DFT results

According to rev-vdW-DF2, the band of the bend of OH bonded to Si (mixed with the motion of the slab's own bonds; Si-O stretch of OH bonded to Si; 8 modes per cell) at the reacting site before the step O-H* + HfCl4 → O-HfCl3* + HCl on Si(111), with one OH on each top Si atom (1.2 nm² cell) (remark: not checked against measurements; an idealized termination) has an I_IR per cell (E ⊥ surface) of 260 km/mol.
According to r2SCAN meta-GGA, Zr_Y in C-type Y2O3 (on the Y site with 6 O neighbours at a mean 2.28 Å, net spin 0 μB at charge +1 and 1 μB at charge 0, in a metastable form at charge +1) (remark: the host also self-traps holes; from an extrapolated curve; such barriers missed their lab check, and real ones can be far lower) has a Marcus barrier for hole capture in charge state 0 of 2.17 eV.
According to PW6B95-D3(BJ)//ωB97X-D3(BJ), the reactant complex of the gas-phase ligand exchange Mo((CH3)3CN)2Cl2 + BH3 → MoH((CH3)3CN)2Cl + BH2Cl (singlet) (remark: not checked against measurements) has a ΔH_298 with respect to the isolated reactants of -132.2 kJ mol⁻¹.
According to HSE06 hybrid DFT, N on O's site near the interface of SiO2 on Si(001) (1.3 Å into the amorphous SiO2 from interface 2, at a site bonded to 2 Si) (remark: one site in one model; one charge is only metastable; includes a wider rearrangement of the stack; this method missed its lab check) has an unrelaxed charge transition level (0 → -1, initial-state geometry) with respect to the valence band top of Si of 0.52 eV, a structural relaxation energy after vertical charging, q = 0 to q = -1 of 0.78 eV and a 1D configuration coordinate offset ΔQ, charge states 0/-1 of 1.9 amu^½ Å.
According to r2SCAN meta-GGA, an O atom (bonded to 2 In and 2 Ga; 3.20 Å from the defect) at an O vacancy with one H 3.4 Å away (charge -1; as H on metal; the missing O was bonded to 1 In, 1 Ga and 2 Zn; the metals nearest to the vacant site are In at 1.4 Å, In at 2.1 Å, In at 2.1 Å, Zn at 3.0 Å and Ga at 3.4 Å) in non-crystalline In–Ga–Zn oxide with [In]:[Ga]:[Zn] = 4:2:3 (remark: such values missed their lab check; a learned potential made the glass; metals trap two of the electrons, and in HSE06 such forms are almost never as stable as charge +1) has an oxygen-17 quadrupolar coupling C_Q of 2.32 MHz and an EFG tensor asymmetry of 0.46.
According to DFT (PBEsol), the band of the symmetric N-H stretch of hydrogen-bonded NH2 bonded to Si (one mode per cell) at the reacting site before the step N-H* + Hf(NMe2)4 → N-Hf(NMe2)3* + HNMe2 on amorphous Si3N4 surface carrying 4.3 × 10¹⁴ NH2/cm² and 4.3 × 10¹⁴ NH/cm² (1.2 nm² cell) (remark: not checked against measurements; one small patch, and a learned potential made the glass; rough, from few k-points) has an infrared band strength per cell, summed over the two in-plane axes of 270 km/mol.
According to r2SCAN+rVV10, a 4-atom Bi cluster on bare WC(0001), ending in W (unreacted with the surface) (remark: this method missed its lab check; a larger cell may hold a lower, longer shape) has an energy change on going from the flat-lying to the heaped or upright form of 2.77 eV.
At the r2SCAN ΔSCF level, an In atom (with a share of the trapped electrons; neighbours O at 2.11, 2.32, 2.35, 2.39 and 2.44 Å; nearest metal In at 2.86 Å; 2.84 Å from the defect) at interstitial H (charge -1; as a hydroxyl; nearest metals Ga at 2.5 Å, Ga at 2.5 Å, Ga at 2.5 Å, Ga at 2.6 Å and In at 2.8 Å) in amorphous indium gallium oxide with an atomic In:Ga ratio of 1:2 (remark: not checked against measurements; a learned potential made the glass; metals trap two of the electrons, and in HSE06 such forms are almost never as stable as charge +1; includes a lasting rearrangement of the glass; without the cell's charged background, about 0.2 eV higher per unit of positive charge) shows a core-electron binding energy shift ΔCEBE of In 3d from the In mean in the defect-free film of -0.23 eV.
At the HSE06 on r2SCAN geometries level, a Ga atom (neighbours O at 1.81, 1.82 and 1.93 Å; H at 1.65 Å; nearest metal Zn at 3.00 Å; 1.65 Å from the defect) at an O vacancy holding two H (charge +2; as one H on metal and a hydroxyl; the missing O was bonded to 1 Ga and 2 Zn; nearest metals Ga at 1.7 Å, Zn at 2.1 Å, Zn at 2.1 Å, Zn at 2.9 Å and Zn at 3.8 Å) in amorphous gallium zinc oxide with an atomic Ga:Zn ratio of 1:1 (remark: such values missed their lab check; a learned potential made the glass) shows a ⁷¹Ga C_Q of 15.2 MHz and an EFG tensor asymmetry of 0.75.
At the r2SCAN-D4/SMD//B3LYP-D4 level, the aqueous-phase oxidation of In(OH)2(H2O)-AsH2 (a model cluster for InAs) with H2O2 at the In-As bond (2 further explicit waters, etchant at 1 mol/L, an alternative to the lowest path found, multistep oxidation) (remark: this method missed its lab check; the metal has fewer neighbors than in many solids, so may react far more easily than its film; the metal may hold too few waters; ωB97M-V's barriers on metals are below measured ones) shows a Gibbs free energy barrier at 25 °C (largest rise from the reactants or any preceding minimum) of 77.2 kJ mol⁻¹.
At the LAK on r2SCAN geometries level, an O atom (bonded to 4 In; 3.81 Å from the defect) at an O vacancy (charge +2; the missing O was bonded to 2 In and 1 Zn; nearest metals Zn at 2.3 Å, In at 2.5 Å, In at 2.9 Å, Zn at 3.2 Å and In at 3.2 Å) in amorphous indium zinc oxide with an atomic In:Zn ratio of 5:1 (remark: such values missed their lab check; a learned potential made the glass) shows an oxygen-17 quadrupolar coupling C_Q of 3.94 MHz.
At the r2SCAN on HSE06 geometries level, the Si_Al–Hf_Al center in 2H-AlN (charge +1, spin 1/2, about C1 symmetry, nucleus: Al with 4 N at 1.86 to 1.89 Å, 3.18 Å from the atom with the most spin) (remark: sensitive to the k-mesh) shows a ²⁷Al C_Q of -1.97 MHz and a Voronoi atomic spin population ρ of 0.015 electrons.
At the rev-vdW-DF2 level, Si on Mo's site in free-standing monolayer MoSi2N4 (remark: such values missed their lab check) shows a transition level ε(+/0) measured from the VBM of -0.25 eV, a transition level ε(0/-) measured from the VBM of 0.70 eV and a transition level ε(0/-) measured down from the CBM of 1.07 eV.
At the r2SCAN on r2SCAN+rVV10 geometries level, intact adsorbed HfCl4 on a-SiO2 with 2.1 OSiMe3/nm² and 2.1 OH/nm² (coverage 0.69 per nm²) (remark: one small patch, and a learned potential made the glass; the surface is metastable, as it has a lower form) shows a ΔVL on adsorption with respect to the adsorbate-free substrate of 0.68 eV.
According to r2SCAN ΔSCF on HSE06 geometries, an Al atom (bonded to 1 F at 1.73 Å and 4 O at 1.80 to 1.96 Å; bonded to the added F; 1.7 Å into the amorphous Al2O3 from the interface) at an O vacancy with added F (charge +1; 1.4 Å into the amorphous Al2O3 from the interface) in a stack of a-Al2O3/bixbyite In2O3(001) (remark: atoms' shifts narrowly missed their lab check; one small model of the interface; the frozen core made Al's shifts 12% off in test molecules) has an Al 2p chemical shift relative to the same atom in the absence of the defect of 0.63 eV.
At the ωB97X-D3(BJ) level, the exit-channel complex of the gas-phase InF3 + SiHCl3 → In(SiCl3)F2 + HF silylation (singlet) shows a molar entropy at 298 K and 1 bar referenced to the isolated reactants of -135.7 J/(mol K), a length of the additional F-H bond between the two reactants of 1.48 Å, a Mayer bond order (MBO) of the additional F–H bond linking the reactants of 0.19 and a Σq_Hirshfeld (atoms of reactant 1) of -0.21 e.
According to HSE06 hybrid DFT, the H_i–W_Hf center in HfZrO4 (No. 7) (net spin 1 μB at charge -2 and 0 μB at charge -3, in a metastable form at charge -2) has a mass-weighted lattice relaxation ΔQ between the -2 and -3 charge states of 2.83 amu^½ Å and a max. atomic displacement, -2/-3 of 0.32 Å.
According to RPBE//r2SCAN+rVV10, the reaction O-H* + InMe3 → O-InMe2* + CH4 (first ligand exchange) on hydroxylated α-Al2O3(0001) surface bearing 5.1 terminal OH and 5.1 bridging OH per nm² (1.37 nm² cell) (remark: not checked against measurements; includes a rearrangement after desorption) has a gaseous product desorption energy of -0.56 eV.
At the r2SCAN+rVV10 level, the ligand transfer O* + Htfac → O-H* + tfac* (tfac = trifluoroacetylacetonate), which hands tfac to a top Zr atom (originally bonded to 6 O) on clean m-ZrO2(-111) (1.33 nm² cell) shows a ZPE contribution to the adsorption energy of the unreacted adsorbed state of 0.01 eV and a ΔE_ZPE for the reaction, from isolated reactants to product of -0.01 eV.
According to r2SCAN on r2SCAN+rVV10 geometries, a surface Hf atom (bonded to 6 O, and to O of the adsorbate; 1.8 Å below the adsorbate-free surface's top heavy atom) beside the adsorbed product of the step O-SiH2(NHtBu)* + H2O → O-SiH2(OH)* + tBuNH2 (earlier: SiH2(NHtBu)2 binds at O-H and loses NHtBu as tBuNH2) on hydroxylated (-111) surface of monoclinic HfO2 with 2.3 terminal and 2.3 bridging OH groups per nm² (coverage 0.76 per nm²) (remark: the product may have lower forms) has a ground-state Bader charge of Hf of 2.67 e and a Q_Bader of Hf (final state, incl. core-hole charge) of 2.81 e.
At the r2SCAN meta-GGA level, an In atom (with a share of the trapped electrons; neighbours O at 2.07, 2.11 and 2.19 Å; nearest metal In at 2.75 Å; 4.09 Å from the defect) at interstitial H (charge -1; as a hydroxyl; nearest metals Zn at 2.5 Å, In at 2.6 Å, Zn at 2.9 Å, In at 2.9 Å and Zn at 3.4 Å) in amorphous In-Ga-Zn oxide (In:Ga:Zn = 1:1:4) (remark: not checked against measurements; a learned potential made the glass; metals trap two of the electrons, and in HSE06 such forms are almost never as stable as charge +1; includes a lasting rearrangement of the glass; without the cell's charged background, about 0.2 eV higher per unit of positive charge; with the core hole its sign may differ) shows an initial-state indium 1s core-electron binding energy minus its mean value in the film without defects of 0.43 eV and an initial-state contribution to the In 1s binding energy shift, referenced to the same atom with no defect present of -0.10 eV.
According to harmonic transition-state theory on rev-vdW-DF2, the reaction [CH3][N]1[SiH2]2[N]([CH3])[C]12[CH3]* → [CH3][N]1[SiH]2[N]([CH3])[C]12[CH3]* + H* on Ni/Si-terminated NiSi(010) (axes b < a < c) (remark: this method missed its lab check on barriers; a bond is so stretched that an adsorbate may be little more than its pieces) has a log10 k_f(200 °C) in s⁻¹ of 11.5, a log10 k_f(300 °C) in s⁻¹ of 11.8 and a log10 k_f(400 °C) in s⁻¹ of 12.1.
According to HSE06 hybrid DFT, Cl on O's site in a stack of amorphous ZrO2 between TiN(001) electrodes with 5.2 more O per nm² (2.1 Å from the electrode's outer plane at interface 1, at a site bonded to 1 Ti + 2 Zr, 8.6×10¹³ per cm²) (remark: one site in one model; includes a wider rearrangement of the stack; not checked against measurements) has a formation energy with the electron reservoir at the electrode Fermi level and Cl2 and O2 molecules as the atomic reservoirs of 3.33 eV.
According to DD-PBE0 on HSE06 geometries, Re_Si in 4H-SiC (4H polytype, charge 0, spin 1/2, on the hexagonal site of Si, about Cs symmetry, nucleus: Si with 4 C at 1.88 to 1.90 Å, 3.1 Å from the atom with the most spin, mean of 2 alike) (remark: a mean over unlike nuclei or directions) has a Voronoi atomic spin population ρ of 0.020 electrons.
According to one-shot HSE06 on r2SCAN+rVV10 orbitals and geometries, c-CeO2(100) (fluorite, Fm-3m, free-standing slab, 4 cation layers) (bare) (remark: not checked against measurements; one-shot gaps come out too wide in this compound; the k-mesh can miss a band edge) has a depth of the bulk conduction band minimum below the mean vacuum level of the two faces of 3.63 eV.
At the r2SCAN meta-GGA level, C migration by the vacancy mechanism in MgO (Fm-3m) (path: the lowest for long-range travel, on O's site, paired with a vacancy of O, charge -2) (remark: a rival form or path lies close; not checked against measurements) shows an energy barrier to migration with the cell volume changed hydrostatically by -1.5% of 4.829 eV, an energy barrier to migration with the cell volume changed hydrostatically by +1.5% of 4.571 eV, a migration energy at -2% biaxial strain in the (001) plane for the most favorable orientation of 4.806 eV, a migration energy at +2% biaxial strain in the (001) plane for the most favorable orientation of 4.292 eV, a migration energy at -1% strain under uniaxial stress along [110], most favorable orientation of 4.687 eV and a migration energy at +1% strain under uniaxial stress along [110], most favorable orientation of 4.480 eV.
According to r2SCAN-D4/SMD//B3LYP-D4, the aqueous oxidation of the Si-Si bond of SiHF-Si on an edge of a ten-atom cage cut from silicon and capped with H, as on a (100) face (a cluster model of silicon) by H2SO5 (3 further explicit waters, etchant at 1 mol/L, its parts already together, multistep oxidation) (remark: this method missed its lab check; the change with temperature is unreliable) has a per-bond log10 TST rate (rate in s⁻¹) for 1 M preassociated etchant at T = 80 °C of -0.9 and a per-bond log10 TST rate (rate in s⁻¹) for 1 M preassociated etchant at T = 130 °C of -0.3.
At the RPBE on rescaled r2SCAN geometries level, one N atom captured by the Al monovacancy in Ti2AlC (No. 194) (N next to 2 Al and 2 Ti, including the vacancy's formation, N taken from N2 gas, removed Al referred to the pure element) (remark: not checked against measurements) shows an E_sol (no ZPE) of 1.78 eV and a dissolution energy with r2SCAN zero-point correction of 1.79 eV.
At the DD-r2SCAN level, the H_i–Zn_Ga center in beta-Ga2O3 (in its lowest form at each charge) (remark: the supercell may bias an open shell's anisotropy; not checked against measurements) shows a biaxial strain coefficient of the formation energy ((001) plane, tensile strain positive) in charge state +1, Fermi energy at the valence-band maximum of -92 meV/% and a ∂E_form/∂ε for [100] uniaxial loading with free lateral relaxation, tensile strain positive, charge +1, Fermi energy at the VBM of -50 meV/%.
According to ωB97M-V//r2SCAN+rVV10, O3/r-GeO2(110) (clean) (coverage 0.93 per nm², intact) (remark: depends on the slab's thickness) has an E_ad (negative values indicate attraction to the surface) of -0.56 eV.
At the PBEsol on r2SCAN geometries level, vacancy-assisted Zr migration in NbN (No. 187) (on Nb's site, paired with a vacancy of Nb) (remark: not checked against measurements; activation energies built on it missed their lab check) shows an E_m in the (001) plane of 3.14 eV, an upper bound on the barrier to 3D long-range migration, E_m of 3.29 eV and a peak energy of the highest impurity–vacancy exchange step, measured from the most strongly bound impurity–vacancy pair of 2.47 eV.
At the r2SCAN+rVV10 level, the reaction H2S(g) → SH* + H* (dissociative adsorption; SH goes to the Ga atom and H to the As atom) at two bonded surface atoms (bare Ga and bare As) on clean (110) face of GaAs (1.35 nm² cell) shows a d(S–Ga) at the TS (bond formed) of 2.37 Å, a d(H–As) at the TS (bond formed) of 1.70 Å, a TS bond length of the S–H bond that is cleaved of 1.87 Å and a lower bound on ν‡ (imaginary mode, absolute value) of 832 cm-1.